Computed values

When lithium beryllium arsenide (LiBeAs) [P4/nmm] is calculated with r²SCANh, of the electrons alone, at long wavelengths, the linear birefringence is 0.315 and the index of refraction (n) is 2.800.
We ran r²SCAN+rVV10 on palladium selenide (Pd$_{2}$Se$_{3}$) [Pmmn] and found that its mass per unit volume is 6.30 g/cm³, its energy relative to the most stable decomposition products is 35 meV atom⁻¹ and its atomization energy per atom is 3.69 eV per atom.
When cadmium beryllium telluride (Cd$_{2}$BeTe$_{3}$) [Cc] is calculated with r²SCAN+rVV10, the K$_{0}$ is 48 GPa.
Experimentally, Cu2GeTe3 (phase not stated) has a density of 5.92 g/cm³. We ran r2SCAN on copper germanium telluride [Imm2] and found that its mass per unit volume is 5.96 g/cm³, its energy relative to the most stable decomposition products is 12 meV atom⁻¹ and its total density of states (TDOS) at E$_{F}$ is 0.16 per eV per atom.
When Sc$_{4}$SbTe$_{3}$ [P$\bar{3}$m1] is calculated with r²SCAN+rVV10, the shear modulus of elasticity is 41 GPa and the Young's modulus E is 103 GPa.
We ran spin-polarised G₀W₀@HSE06 (with r²SCAN+U's spin-orbit coupling added) on iron gallium oxide (FeGa$_{2}$O$_{4}$) [Imma] (start: HSE06) and found that its fundamental gap from one-shot GW on top of HSE06 including spin–orbit effects is 1.80 eV, its CBM spin splitting (G0W0+SOC, HSE06 starting point) is 0.00 eV and its energy of the lowest unoccupied d state above the CBM (G0W0 on HSE06, with SOC) is 2.94 eV.
When intermetallic Tb$_{4}$PtGa$_{12}$ [Im$\bar{3}$m] is calculated with r²SCAN, from the optical spectrum, the plasma frequency ω$_{p}$ of the free electrons is 3.64 eV.
When triclinic CaSi$_{2}$O$_{5}$ is calculated with Boltzmann equation in r²SCAN, the relative coherence contribution to the lattice thermal conductivity at room temperature (BTE, r2SCAN) is 11.00 %, the max/min LTC anisotropy at room temperature (DFT-r2SCAN + BTE) is 2.10, the smallest eigenvalue of the κ$_{L}$ tensor at room temperature (r2SCAN-BTE) is 4.20 W/m-K, the mean relative phonon linewidth at room temperature (BTE, r2SCAN) is 1.30 % and the κ$_{l}$,avg at room temperature (r²SCAN) is 6.7 W/m-K.
We ran HSE06+D3 on Ge$_{2}$Te$_{3}$ [P$\bar{3}$1m] and found that its calculated E$_{g}$ is 0.00 eV.
We ran r2SCAN on rubidium scandium oxide (RbScO$_{2}$) [P6$_{3}$/mmc] and found that its aa component of the lattice thermal conductivity tensor at room temperature (BTE with r2SCAN force constants) is 10.00 W/m-K, its phonon thermal conductivity along b at room temperature from r²SCAN Boltzmann transport calculations is 10.00 W/m-K, its c-axis lattice thermal conductivity at room temperature from the Boltzmann transport equation with r2SCAN is 7.15 W/m-K, its phonon mean free path at which the normalized cumulative κ$_{L}$ reaches 0.5 (BTE with r2SCAN, T = 300 K) is 17.3 nm, its mean κ$_{lat}$ at room temperature with no phonon–isotope scattering (r2SCAN phonon BTE) is 9.13 W/m-K and its fractional four-phonon contribution to the inverse lifetime of heat-carrying phonons at room temperature from Boltzmann transport theory at the r2SCAN level is 8.0 %.
When nickel copper nitride (Ni$_{3}$CuN) [Pm$\bar{3}$m] is calculated with r2SCAN, the shear modulus of elasticity is 81 GPa and the Young's modulus E is 216 GPa.
We ran r2SCAN on the (20$\bar{2}$3) surface of C14 MgIr$_{2}$ and found that its surface energy σ is 2.00 J/m^2.